DFT results

Calculations on the aqueous oxidation of the Si-Si bond of Si(SiH3)(OH)2-SiH3 (a cluster model of silicon) by H2O2 with F⁻ (3 further explicit waters, etchant at 1 mol/L, its parts already together, multistep oxidation) with ωB97M-V/SMD//B3LYP-D4 (remark: this method missed its lab check; the change with temperature is unreliable) yield a Gibbs energy barrier at 80 °C (largest rise from the reactants or any minimum reached first) of 68.6 kJ/mol and a log10 of the Eyring rate per bond in s⁻¹ (80 °C, 1 mol/L of preassociated etchant) of 2.7.
With optB88-vdW//r2SCAN+rVV10, we obtain for the reaction Hf(NMe2)4 → C8H23HfN4* + H* (by C-H scission; Hf(NMe2)4 = tetrakis(dimethylamido)hafnium) on clean Ru(0001) (1.01 nm² periodic slab model) (remark: r2SCAN+rVV10 missed its lab check on barriers; crowded by its periodic images) an activation barrier (from the adsorbed state) of 0.49 eV and a transition-state energy (relative to the separated reactants) of -2.73 eV.
With r2SCAN meta-GGA, we obtain for oxygen vacancy (V_O) in amorphous indium gallium zinc oxide with In:Ga:Zn = 1:2:1 (sample #5, 171 atoms) (remark: a learned potential made the glass; not checked against measurements) a mean energy over all O sites, relative to the most stable form found (charge +2, each only locally relaxed) of 1.55 eV and a standard deviation of the energy over all O sites (charge +2, each only locally relaxed) of 0.67 eV.
Calculations on Zr(SiH3)Cl2⁻ formation by electron attachment to gas-phase Zr(SiH3)Cl3 with loss of a neutral chlorine atom with B2GP-PLYP-D3(BJ)//ωB97X-D3(BJ) (remark: not checked against measurements) yield a thermochemical threshold energy at 0 K of 3.50 eV.
With r2SCAN meta-GGA, we obtain for hydrogen interstitial in a-In2O3 (defect charge -1, In–H bond of 1.85 Å, H to nearest O 2.70 Å) (remark: a learned potential made the glass; this method's wavenumbers just missed their lab check) a highest harmonic wavenumber of H of 1365 cm-1 and a Bader charge of H of -0.47 e.
Calculations on one Mo atom on free-standing monolayer 1H-WS2 with O in place of one S of the upper face (where it lands from below) with r2SCAN+rVV10 (remark: this method missed its lab check) yield a height above the sheet's mid-plane of -3.50 Å.
With optB88-vdW//r2SCAN+rVV10, we obtain for methoxo(methyl)bis(methylcyclopentadienyl)hafnium adsorbed on a full inhibitor layer of (dimethylamino)trimethylsilane (bound by SiMe3(NMe2) + H* → SiC3H9* + C2H7N; 2.8 per nm²), less one molecule per cell, on amorphous SiO2 with 4.1 OH/nm² (1.45 nm² periodic slab model) (remark: not checked against measurements; one patch of a glass that a learned potential made; the slab has a lower form) a molecular adsorption energy (negative if bound) of -1.27 eV.
With LAK on r2SCAN geometries, we obtain for an O atom (bonded to 1 In, 1 Ga and 1 Zn at 1.82 to 2.16 Å) in a-InGaZnO4 (low density, 5.24 g/cc) (pristine, quenched model 7) (remark: such values missed their lab check; a learned potential made the glass) a quadrupole coupling C_Q of ¹⁷O of 3.39 MHz.
With PBEsol on HSE06 geometries, we obtain for a native silicon interstitial (Si_i) in diamond cubic silicon (charge -1, spin 1/2, about C2v symmetry, nucleus: Si with 4 Si at 2.36 Å, 5.37 Å from the atom with the most spin, mean of 4 alike) (remark: probably depends on the cell's size; sensitive to the k-mesh; the isotropic part lacks core polarization) an isotropic ²⁹Si hyperfine coupling a of -8.50 MHz and an axial ²⁹Si hyperfine coupling b (A∥ = a + 2b) of -0.15 MHz.
With rev-vdW-DF2, we obtain for Br2 adsorbed on bare Mo(110) (coverage 0.89 per nm², reacted: split into 2 × Br (on Mo), 1 Br-Br bond opened) a shortest bond from adsorbate Br to surface Mo of 2.63 Å.
Calculations on a single interstitial Ag atom in a-SiO2 (for q = +1, averaged over cells with only the lowest-energy site of each counted) with r2SCAN meta-GGA (remark: a learned potential made the glass) yield a Bader charge of Ag of 0.77 e and a net spin moment of 0 μB.
With rev-vdW-DF2 with HSE06 band edges, we obtain for Sb on Pb's site in Pb2ZrTiO6 in R3m (on the 3a site with 9 O neighbours at a mean 2.77 Å, with the pure elements as reservoirs) (remark: not checked against measurements) a formation energy with Fermi level in mid gap of 0.37 eV and a most stable charge with Fermi level in mid gap of 1 e.
Calculations on gaseous Mo(NMe2)3 (name: tris(dimethylamido)molybdenum) with binary-encounter-Bethe (BEB) theory on Hartree-Fock orbitals with an ωB97M-V threshold (remark: not checked against measurements; Hartree-Fock's electronic state may differ from DFT's) yield a peak total electron-impact ionization cross section of 28.3 Å² and an electron energy at the peak of the ionization cross section of 76 eV.
With ωB97M-V//ωB97X-D3(BJ), we obtain for the insertion GeCl4(g) + SiCl2(g) → GeCl3SiCl3(g) (remark: this method missed its lab check on activation energies) an activation enthalpy at 298 K (from separated reactants, singlet path) of 38.1 kJ/mol.
Calculations on P substituting for As at an extrinsic stacking fault (ESF) on (111) in gallium arsenide (GaAs) in F-43m (charge state 0) with PBEsol on rescaled r2SCAN geometries (VASP) (remark: not checked against measurements) yield a segregation energy (on the site nearest the fault plane, negative if bound) of -0.001 eV.
Calculations on the gas-phase reaction GaMe2(NEtMe) → GaMe2(NHMe) + C2H4 with ωB97M-V//PBE0-D3(BJ) (remark: not checked against measurements) yield a reaction enthalpy at 298 K of 77.5 kJ/mol, a Gibbs energy of reaction at 298 K and 1 bar of 29 kJ/mol, a Gibbs energy of reaction at 500 K and 1 bar of -5 kJ/mol and a Gibbs energy of reaction at 700 K and 1 bar of -40 kJ/mol.
Calculations on one Sn atom on free-standing monolayer 1H-WSe2 with two Se vacancies, one in each face and as close as they can be with RPBE on r2SCAN+rVV10 geometries (remark: not checked against measurements) yield a barrier to pass through the sheet from where it lands of 3.29 eV.
Calculations on the aqueous cleavage of the Si-C bond of Si(CH3)2(OH)-CH3 (a cluster model of a low-k organosilicate) by HF (3 further explicit waters, etchant at 1 mol/L, dissociative path) with r2SCAN-D4/SMD//B3LYP-D4 (remark: this method missed its lab check) yield a Gibbs energy barrier at 25 °C (largest rise from the reactants or any minimum reached first) of 143.1 kJ/mol and a log10 of the Eyring rate per bond in s⁻¹ (25 °C, 1 mol/L of etchant) of -12.3.
With rev-vdW-DF2, we obtain for the elementary step CCH2CH2C* → 2CH2C* on the Ir(111) surface a C-C distance in the transition state (breaking bond) of 2.67 Å, a magnitude of the transition state's imaginary frequency (rigid slab) of 293 cm-1, a net Bader charge on the adsorbate in the transition state of -0.49 e and a zero-point correction to the forward barrier of -0.15 eV.
Calculations on a C atom (in C11H13Hf; bonded to 3 H and Hf) of the adsorbed product of the step O-H* + HfCp2Me2 → O-Hf(C5H5)2Me* + CH4 on hydroxylated monoclinic HfO2(-111), with 2.3 terminal OH and 2.3 bridging OH per nm² (coverage 0.76 per nm²) with PBEsol ΔSCF on r2SCAN+rVV10 geometries (remark: its lab check passed, but had no case like this; the product may have lower forms) yield a core-level C 1s binding energy (from the vacuum level of the adsorbate-free surface, calibrated to one measured line) of 288.19 eV.
With r2SCAN + transition-state theory with r2SCAN vibrations, we obtain for Mo vacancy in Mo3Al in Pm-3n (remark: this method missed its lab check on diffusion in compounds) a log10 of the defect's own diffusion coefficient in cm²/s at 300 °C of -15.8.
Calculations on a gadolinium-on-carbon substitution (GdC) in beta-silicon carbide (q = +3, Gd relaxed off-site, no electron–phonon scattering, defect density 1e20 cm⁻³, T = 300 K, relaxation time approximation) with HSE06 (partly with r2SCAN force constants) + T-matrix and Boltzmann transport (remark: the same calculation in r2SCAN missed its lab check on dopants that give free carriers; the defect's scattering is probably a little low; may not be converged in the phonon mesh; from a small supercell, whose images affect the defect strongly) yield a phonon frequency (below which 50% of the heat is carried) of 5.8 THz and a phonon mean free path (below which 50% of the heat is carried) of 56 nm.
With PBE0-D3(BJ)/SMD//B3LYP-D4, we obtain for the aqueous cleavage of the Si-O bond of Si(OSiH3)3-OH (a cluster model of SiO2) by H3PO4 (3 further explicit waters, etchant at 1 mol/L, associative path) (remark: this method missed its lab check; the change with temperature is unreliable) a log10 of the Eyring rate per bond in s⁻¹ (80 °C, 1 mol/L of etchant) of 1.4 and a log10 of the Eyring rate per bond in s⁻¹ (160 °C, 1 mol/L of etchant) of 1.3.
Calculations on Cl(ads) on Si-precovered, Si-terminated C54-TiSi2(111) (13.2 Si adatoms per nm²) (periodic surface cell of 1.36 square nanometres) with rev-vdW-DF2 (remark: this method missed its lab check on clean surfaces; the surface itself rearranges; an adsorbed state may be short-lived; the search may have missed a lower arrangement of the layer) yield an adsorption energy (negative if bound) of -3.38 eV and a change in adsorption energy from the clean surface (positive if weaker) of -0.09 eV.
With optB86b-vdW on r2SCAN geometries, we obtain for Ag on N's site in Nb2N in P-31m (the lowest of the inequivalent sites, rich limits set by the pure elements or spontaneous vacancies, ignoring other compounds) (remark: not checked against measurements) a solution energy (Nb-rich, Ag from bulk Ag) of 5.79 eV and a solution energy (N-rich, Ag from bulk Ag) of 8.94 eV.
With LAK on r2SCAN geometries, we obtain for an In atom (neighbours O at 2.10, 2.11, 2.21, 2.23 and 2.36 Å; nearest metal Ga at 3.10 Å; 1.71 Å from the defect) at an O vacancy (charge +1; the missing O was bonded to 2 In and 1 Ga; nearest metals In at 1.7 Å, Ga at 2.0 Å, In at 2.3 Å, In at 3.0 Å and In at 3.4 Å) in a-In–Ga–Zn–O with cation ratio In:Ga:Zn = 3:1:1 (remark: a learned potential made the glass; it may ionize in a larger cell; this form is never the stable one in HSE06) a net s spin on the atom (in its PAW sphere) of 0.053 electrons, a net p spin on the atom (in its PAW sphere) of 0.044 electrons and a net d spin on the atom (in its PAW sphere) of 0.004 electrons.
With r2SCAN meta-GGA, we obtain for an O atom (bonded to 4 In; 3.77 Å from the defect) at an O vacancy (charge +2; the missing O was bonded to 4 In; nearest metals In at 2.3 Å, In at 2.3 Å, In at 2.5 Å, In at 2.6 Å and Ga at 3.7 Å) in a-In–Ga–Zn–O with cation ratio In:Ga:Zn = 4:1:1 (remark: not checked against measurements; a learned potential made the glass; without the cell's charged background, about 0.2 eV higher per unit of positive charge; with the core hole its sign may differ) an initial-state O 1s binding-energy shift (relative to its element's mean in the defect-free film) of 0.42 eV and an initial-state O 1s binding-energy shift (relative to the same atom without the defect) of 0.18 eV.
Calculations on an In atom (bonded to 6 O; 2.92 Å from the defect) at an O vacancy holding two H (charge +2; as one H on metal and a hydroxyl; the missing O was bonded to 2 In and 1 Ga; nearest metals Ga at 1.9 Å, In at 2.3 Å, In at 2.3 Å, Ga at 3.6 Å and In at 3.7 Å) in amorphous indium gallium oxide with an atomic In:Ga ratio of 1:1 with HSE06 on r2SCAN geometries (remark: such values missed their lab check, which had only other elements; a learned potential made the glass) yield a quadrupole coupling C_Q of ¹¹⁵In of -207 MHz.
Calculations on a tin-on-aluminum substitution (SnAl) in B3 aluminum antimonide with r2SCAN+rVV10 (remark: this charge state isn't settled) yield a distance from the Sn atom to its nearest neighbour, Sb (charge 0) of 2.85 Å and a displacement of the Sn atom from the lattice site (charge 0) of 0.04 Å.
With CCSD(T)//ωB97X-D3(BJ), we obtain for gaseous RuS (name: ruthenium monosulfide) (remark: not checked against measurements) a vertical ionization energy of 8.31 eV, a vertical electron affinity of 1.70 eV, an adiabatic electron affinity of 1.72 eV and an anion vertical detachment energy of 1.71 eV.
With r2SCAN meta-GGA, we obtain for an In atom (bonded to 6 O; 3.90 Å from the defect) at interstitial H (charge -1; as H on metal; nearest metals Zn at 1.7 Å, In at 2.0 Å, In at 3.0 Å, Zn at 3.1 Å and In at 3.5 Å) in a-In–Ga–Zn–O with cation ratio In:Ga:Zn = 5:1:3 (remark: such values missed their lab check, which had only other elements; a learned potential made the glass; usually not the lowest form at this charge) a quadrupole coupling C_Q of ¹¹⁵In of -102 MHz and a field-gradient asymmetry η of 0.77.
Calculations on a free-standing (100) slab of tetragonal (P42/nmc) ZrO2 with 8 cation layers (indexed with a = 3.6 Å, b = 3.6 Å, c = 5.2 Å, (1×2) surface cell, unpassivated) with r2SCAN+rVV10 (remark: not checked against measurements; it may have no barrier to the lower form; only metastable) yield an effective coordination number in cation layer 7 (counted from the face with the higher vacuum level) of 6.5 and an effective coordination number in cation layer 8 (counted from the face with the higher vacuum level) of 5.6.